First-principles data

cubic Y₂O₃ (Ia3̄), (Hᵢ–Hf_Y) defect complex, charge -1, spin 1/2, on the Y site with 6 O at a mean 2.28 Å, about C1 symmetry, nucleus: Y with 6 O at 2.27 to 2.36 Å, 3.81 Å from the atom with the most spin
functional: PBEsol on HSE06 geometries
remark: hardly checked against measurements for such a metal; the orbital term is left out, and may be large; the isotropic part lacks core polarization
A_iso(⁸⁹Y): -37.4 MHz
Y-89 axial HFCC b (A∥ = a_iso + 2b): -1.37 MHz